the reactant complex of the gas-phase ligand exchange Cu(P(CH3)3)(acac) + Si2H6 → CuH(P(CH3)3) + CH3C(O)CHC(CH3)OSiH2SiH3 (singlet; acac: acetylacetonate) was studied in ωB97X-D3(BJ), where its r(Si–O) for the bond made in the reaction equals 2.91 Å and its Mayer bond order of the Si–O bond formed in the reaction equals 0.00.
Within LAK on r2SCAN geometries, an O atom (bonded to 1 Ga and 2 Zn; 3.92 Å from the defect) at interstitial H (charge -1; as a hydroxyl; nearest metals Zn at 2.2 Å, Zn at 2.4 Å, Zn at 2.5 Å, Zn at 2.6 Å and Zn at 2.7 Å) in amorphous GaZnO_x (Ga/Zn = 1/2) (remark: such values missed their lab check; a learned potential made the glass; metals trap two of the electrons, and in HSE06 such forms are almost never as stable as charge +1; includes a lasting rearrangement of the glass) is found to have a ¹⁷O C_Q of 3.41 MHz.
Within PBE0-D3(BJ)//ωB97X-D3(BJ), the gas-phase ion-pair formation e⁻ + Sc(NHMe)3 → Sc(NHMe)2⁺ + NHMe⁻ + e⁻ (remark: not checked against measurements) is found to have a thermodynamic energy threshold E_thr at 0 K of 9.05 eV.
gaseous IrF(CO)3 (name: tricarbonylfluoroiridium) was studied in G0W0@ωB97X-D3(BJ)//ωB97X-D3(BJ) (remark: not checked against measurements), where its vertical ionization energy from occupied level 1 (counted from the HOMO, degenerate levels as one) equals 9.1 eV, its vertical ionization energy from occupied level 2 (counted from the HOMO, degenerate levels as one) equals 9.6 eV, its vertical ionization energy from occupied level 3 (counted from the HOMO, degenerate levels as one) equals 10.4 eV, its vertical ionization energy from occupied level 4 (counted from the HOMO, degenerate levels as one) equals 10.6 eV, its vertical ionization energy from occupied level 5 (counted from the HOMO, degenerate levels as one) equals 13.0 eV and its vertical ionization energy from occupied level 6 (counted from the HOMO, degenerate levels as one) equals 13.3 eV.